Calculated properties

1. TaVCSe₂, Br at the Se position (next to 3 Ta) in a sheet, 25% Br substitution: PBEsol (remark: doubtful) work function Φ 3.99 eV
2. ZrSeTe, sheet: PBEsol work function Φ 5.07 eV
3. Bi₂Sb₂Te₃ (R3̄m), (112̄0) face, t_film = 10.9 Å: rSCAN work function Φ 4.57 eV
4. TiZrTaSe6 (R3), sheet, 2 layers: vdW-DF-cx work function Φ 5.15 eV
5. TiCoSi (P21/m), (010) surface, 5.5 Å film: r2SCAN work function Φ 4.54 eV
6. BiSc₂Te (R3̄m), (112̄0) face, t_film = 4.2 Å: BEEF-vdW work function Φ 3.84 eV
7. ScTiIr (P-62m), (10-10) surface, 9.4 Å film: PBEsol work function Φ 3.46 eV
8. PbZnYb (P6₃mc), (101̄0) face, t_film = 12.2 Å: HSE06 work function Φ 4.18 eV
9. FeCo2 (C2/m), (001) surface, 11.9 Å film: HISS work function Φ 3.67 eV
10. Nb2Cu (I4/mcm), (101) surface, 7.6 Å film: r2SCAN work function Φ 4.13 eV
11. Zn₃TiZr₂, thin (101)-oriented layer, ~12 Å thick ({310} of the parent cubic lattice): HSE06 work function Φ 3.94 eV
12. Ta2Nb5 (R-3m), (10-11) surface, 7.9 Å film: HSE12s work function Φ 3.79 eV
13. Rh₃Ta₂ (Fdd2), (010) face, t_film = 13.1 Å: r2SCAN work function Φ 4.46 eV
14. AuPd₃Sb₈ (R3̄), (0001) face, t_film = 7.5 Å: LDA work function Φ 4.82 eV
15. CuPtLa₂Mg₄ (Amm2), (010) face, t_film = 4.3 Å: r2SCAN work function Φ 2.78 eV
16. LaIr (P63/mmc), (10-10) surface, 3.8 Å film: PBEsol work function Φ 2.25 eV